Within PBEsol, Si: silicon with 1 C, 1 O, 1 Si and 1 H added, structure f14f3b is found to have an E − E_initial of -2.64 eV.